Computed values

InGa3As4 in #156 was studied in r²SCAN, where its average electron effective mass equals 0.03 m₀.
Sc2PbS4 in #62 (under biaxial strain of -1.2% in the (001) plane) was studied in PBEsol, where its average electron effective mass equals 0.67 m₀.
In2Ga3AlP6 in #156 was studied in PBEsol, where its average electron effective mass equals 0.17 m₀.
Pb2ZrSnSe6 in Cm was studied in LAK, where its average electron effective mass equals 0.67 m₀.
HgZn2S3 in P3m1 was studied in SCAN, where its average electron effective mass equals 0.14 m₀.
Within PBEsol, an isolated sheet of GeSe (uniaxial strain of +0.8% parallel to the shortest primitive vector) is found to have an average electron effective mass of 0.21 m₀.
AgBiO2 in R-3m (+1.5% biaxial strain in the (0001) plane, other dimensions held) was studied in PBE+D3(BJ), where its average electron effective mass equals 0.45 m₀.
InGaO3 in Cm (+1.5% uniaxial strain along [010]) was studied in PBEsol, where its average electron effective mass equals 0.18 m₀.
Within PBEsol, GaAl2Sb3 in #44 (under uniaxial strain of +1.5% in the [010] direction) is found to have an average electron effective mass of 0.16 m₀.
Within PBE+D3(BJ), HgZnS2 in #186 (under uniaxial strain of +2.25% in the [1-100] direction) is found to have an average electron effective mass of 0.08 m₀.
Sr2TiPbO6 in #225 was studied in PBE, where its average electron effective mass equals 0.37 m₀.
Within LDA+SOC, half-Heusler TaFeSb is found to have an average electron effective mass of 0.35 m₀.
HgP2 in P21/c was studied in PBE+D3 (remark: doubtful: the gap is so narrow that the bands may be inverted), where its average electron effective mass equals 0.20 m₀.
SiO2 in #180 (under uniaxial strain of +1% in the [0001] direction) was studied in PBEsol, where its average electron effective mass equals 0.52 m₀. Experiment gives SiO2 (amorphous) an electron mass of 0.5 m_e (film, tunnelling effective mass, thermally grown thin oxide, Fowler-Nordheim tunnelling).
Within PBE, Mg2TiSiO6 in R3 is found to have an average electron effective mass of 2.16 m₀.
Within PBEsol+D3, SnSi4C5 in #119 (+1.8% shear deformation between [100] and [001]) is found to have an average electron effective mass of 0.29 m₀.
CdPTe3 in #12 (under biaxial strain of -1.5% in the (001) plane) was studied in PBE+D3(BJ) (remark: doubtful: the gap is so narrow that the bands may be inverted), where its average electron effective mass equals 0.32 m₀.
Within r2SCAN+D3(BJ)-ATM, rocksalt KF (under uniaxial strain of +2% in the [001] direction) is found to have an average electron effective mass of 0.55 m₀.
PbGeTi2O6 in #107 (under biaxial strain of -2% in the (001) plane) was studied in PBE+rVV10L (remark: doubtful), where its average electron effective mass equals 1.29 m₀.
Within PBE, SnSi2O6 in #5 (under biaxial strain of -0.75% in the (001) plane) is found to have an average electron effective mass of 0.64 m₀.
Within PBEsol, CdBe3SSe3 in #160 is found to have an average electron effective mass of 0.78 m₀.
PbSi3C4 in #8 was studied in PBEsol, where its average electron effective mass equals 0.46 m₀.
Ba4SrO5 in #139 was studied in WC (remark: doubtful), where its average electron effective mass equals 0.48 m₀.
CdZnNbVO7 in #1 (under biaxial strain of -1% in the (001) plane) was studied in PBE, where its average electron effective mass equals 1.89 m₀.
Within PBE, KLaO2 in R-3m (+3.6% biaxial strain in the (10-10) plane) is found to have an average electron effective mass of 0.48 m₀.
Within PBEsol, BaPbZr2O6 in Amm2 is found to have an average electron effective mass of 0.61 m₀.
Within mBJ, BaSrZr2O6 in #38 is found to have an average electron effective mass of 0.64 m₀.
Within RPBE, Sc5GaN6 in C2/m is found to have an average electron effective mass of 0.27 m₀.
Within WC, tetragonal SrWO4 (-4.5% (001) biaxial strain, out-of-plane dimension fixed) (remark: doubtful) is found to have an average electron effective mass of 4.12 m₀.
Within RPBE, In2Al3P2As3 in #160 (under biaxial strain of -1% in the (11-20) plane) is found to have an average electron effective mass of 0.09 m₀.
anatase (TiO2) (under biaxial strain of -1% in the (110) plane) was studied in RPBE, where its average electron effective mass equals 0.61 m₀. Experiment gives unstrained TiO2 (anatase, I41/amd) an electron mass of 1 m_e (smallest effective mass, slightly oxygen-deficient).
TiSnS4 in #164 was studied in PBE+D3(BJ) (remark: doubtful: the gap is so narrow that the bands may be inverted), where its average electron effective mass equals 0.66 m₀.